At the r²SCAN level, SrAgF6 [No. 166] shows a color coordinate L* of 51, a colour parameter a* of -2, a CIELAB b* of -16 and a CIE 1976 a,b chroma of 16.

At the r²SCAN level, BaAgZn [No. 187] shows a bandwidth of hyperbolic dispersion of 0.00 eV and a mean imaginary dielectric constant ε₂ due to interband transitions at wavelengths of 800 to 2500 nm of 28.

At the r²SCAN level, La8Ge5S [No. 82] shows a bulk modulus of 53.4 GPa.

According to HSE, LiCo2TeO6 [No. 1] has a theoretical smallest direct band-gap energy Eg,dir of 2.25 eV and a theoretical band-gap energy (incl. SOC) of 1.84 eV.

At the r²SCAN level, MnRh6Ga [P4/mmm] shows a partial DOS of Mn 3d states at EF per eV and Mn atom of 0.40, a partial DOS of Rh 4d states at EF per eV and Rh atom of 0.85, a partial DOS of Ga 4s states at EF per eV and Ga atom of 0.055 and a partial DOS of Ga 4p states at EF per eV and Ga atom of 0.11.

According to r²SCAN, Sc10Sn4N3 [No. 139] has a theoretical band-gap energy (incl. SOC) of 0.00 eV.

At the r²SCAN level, La2Fe [No. 12] shows a maximum ρλ over the transport axes of 36.3 ×10⁻¹⁶ Ω m² and a spin polarisation of the current of 7 %.

At the r²SCAN+rVV10 level, Cs3ScCl6 [No. 15] shows an electron effective mass along [010] of 5.0 m0 and a me* (4° from [001]) of 32 m0.

According to r²SCAN, CaTa2O3(PO4)2 [No. 15] has an electron effective mass of 1.90 m0.

At the r²SCAN level, SrCu2ZnGa [No. 44] shows a ⟨q_Bader⟩(Sr) of 1.38 e, a ⟨q_Bader⟩(Cu) of -0.41 e, a ⟨q_Bader⟩(Zn) of -0.32 e and a ⟨q_Bader⟩(Ga) of -0.23 e.

According to HSE, TlInGa2I4 [No. 10] has a theoretical smallest direct band-gap energy Eg,dir of 1.65 eV, a theoretical band-gap energy (incl. SOC) of 1.48 eV and a theoretical smallest same-k valence-to-conduction gap with SOC of 1.52 eV.

At the GW (G₀W₀@r²SCAN) level, Zn2(PO4)(OH) [P-1] shows a theoretical smallest direct band-gap energy Eg,dir of 6.63 eV, a VBM quasiparticle weight Z of 0.80, a spectral weight of the quasiparticle peak at the CBM of 0.86, a theoretical band-gap energy (incl. SOC) of 6.53 eV and a theoretical smallest same-k valence-to-conduction gap with SOC of 6.63 eV.

According to r²SCAN, HfNbB2 [No. 38] has a DOS at the Fermi level of 0.33 per eV per atom.

According to r²SCAN+U, NaMn3(HPO4)2(PO4) [C2/c] has a compression modulus of 98 GPa.

At the r²SCAN level, Y2Fe5Si4 [No. 69] shows a maximum ρλ over the transport axes of 59.7 ×10⁻¹⁶ Ω m² and a spin polarisation of the current of 17 %.

At the r²SCAN+rVV10 level, TaS3 [P21/m] shows a tantalum electric field gradient (Vzz) of 12.8 ×10²¹ V/m², a ηQ(Ta) of 0.50, a magnitude of CQ(Ta) of 979 MHz and a highest nuclear quadrupole resonance frequency of tantalum of 204 MHz.

At the r²SCAN+U level, Mg2MnAsO6 [No. 1] shows a ⟨q_Bader⟩(Mg) of 1.76 e, a ⟨q_Bader⟩(Mn) of 1.84 e, a ⟨q_Bader⟩(As) of 2.84 e and a ⟨q_Bader⟩(O) of -1.37 e.

According to r²SCAN, CaCu2F9 [No. 150] has a calcium electric field gradient (Vzz) of -3.21 ×10²¹ V/m², a ηQ(Ca) of 0.44, a magnitude of CQ(Ca) of 3.17 MHz, a highest nuclear quadrupole resonance frequency of calcium of 0.666 MHz, a copper electric field gradient (Vzz) of 5.68 ×10²¹ V/m² and a ηQ(Cu) of 0.64.

According to r²SCAN, Rh3CuB2 [No. 12] has a Re(ε) at 633 nm of -2.9 and an imaginary part of the relative permittivity at 633 nm of 22.

At the r²SCAN level, Fe4Ir2GaGe [No. 115] shows a C11 of 327 GPa, a C12 of 85.8 GPa, a C13 of 191 GPa, a C33 of 222 GPa, a C44 of 120 GPa and a C66 of 15.6 GPa.

According to r²SCAN, CsTlTcF6 [No. 102] has a net spin moment of 0.33 μ_B/atom.

According to r²SCAN+rVV10, C18H26N6O10 [P-1] has a ΔHf of -0.42 eV per atom.

At the r²SCAN level, La3Pt2Ga3 [No. 189] shows a bandwidth of hyperbolic dispersion of 0.00 eV and a mean imaginary dielectric constant ε₂ due to interband transitions at wavelengths of 800 to 2500 nm of 48.

At the r²SCAN level, YMg2Si2 [P4/mmm] shows a volume per atom of 20.1 Å³/atom.